{"compound": "La3Ta2P2N4", "space_group": "I4/mmm", "system": "(001) surface plane", "method": "BEEF-vdW, on RPBE's structures", "H adsorption energy (BEEF-vdW) [eV]": 0.81}
{"compound": "Fe6AlSi", "space_group": "P4/mmm", "system": "(100) surface", "method": "BEEF-vdW, on RPBE's structures", "remark": "relaxed again to a c axis 7% longer than its try's", "H adsorption energy (BEEF-vdW) [eV]": -0.67, "S adsorption energy (BEEF-vdW) [eV]": -2.59, "hydrogen adsorption energy minus sulfur adsorption energy with the BEEF-vdW functional [eV]": 1.91}
{"compound": "NiSi3", "space_group": "P2_1/m", "system": "(100) surface plane", "method": "BEEF-vdW, on RPBE's structures", "H adsorption energy (BEEF-vdW) [eV]": -0.05}
{"compound": "Co2Ta9S6", "space_group": "P-62m", "system": "(10-10) surface plane", "method": "BEEF-vdW, on RPBE's structures", "H adsorption energy (BEEF-vdW) [eV]": -0.72}
{"compound": "Ti8Nb2CrSb5", "space_group": "I422", "system": "(100) surface", "method": "BEEF-vdW, on RPBE's structures", "H adsorption energy (BEEF-vdW) [eV]": -1.02, "BEEF-vdW adsorption energy of OH [eV]": -2.65, "difference in adsorption energies (H minus OH) at the BEEF-vdW level [eV]": 1.63}
{"compound": "FeCo3B4", "space_group": "Pm", "system": "(012) surface", "method": "BEEF-vdW, on RPBE's structures", "H adsorption energy (BEEF-vdW) [eV]": -0.29, "BEEF-vdW adsorption energy of CO [eV]": -1.48, "difference in adsorption energies (H minus CO) at the BEEF-vdW level [eV]": 1.20}
{"compound": "Nb3Co2Si", "space_group": "Fd-3m", "system": "(111) surface plane, slab: large", "method": "BEEF-vdW, on RPBE's structures", "H adsorption energy (BEEF-vdW) [eV]": -1.14}
{"compound": "TaIr", "space_group": "Pmma", "system": "(100) surface plane", "method": "BEEF-vdW, on RPBE's structures", "H adsorption energy (BEEF-vdW) [eV]": -0.73}
{"compound": "Hf3Ni4As4", "space_group": "Immm", "system": "(110) surface plane, slab: large", "method": "BEEF-vdW, on RPBE's structures", "H adsorption energy (BEEF-vdW) [eV]": -0.07, "Cl adsorption energy (BEEF-vdW) [eV]": -2.11, "hydrogen adsorption energy minus chlorine adsorption energy with the BEEF-vdW functional [eV]": 2.04}
{"compound": "La2Te", "space_group": "R-3m", "system": "(10-14) surface plane, slab: large", "method": "BEEF-vdW, on RPBE's structures", "H adsorption energy (BEEF-vdW) [eV]": -0.78, "S adsorption energy (BEEF-vdW) [eV]": -4.80, "hydrogen adsorption energy minus sulfur adsorption energy with the BEEF-vdW functional [eV]": 4.02}
{"compound": "TbNiP2", "space_group": "I-4m2", "system": "(103) surface plane", "method": "BEEF-vdW, on RPBE's structures", "H adsorption energy (BEEF-vdW) [eV]": -0.32, "S adsorption energy (BEEF-vdW) [eV]": -1.61, "hydrogen adsorption energy minus sulfur adsorption energy with the BEEF-vdW functional [eV]": 1.29}
{"compound": "L21 Co2CrAl", "system": "(110) surface plane", "method": "BEEF-vdW, on RPBE's structures", "H adsorption energy (BEEF-vdW) [eV]": -0.62, "S adsorption energy (BEEF-vdW) [eV]": -2.44, "hydrogen adsorption energy minus sulfur adsorption energy with the BEEF-vdW functional [eV]": 1.83}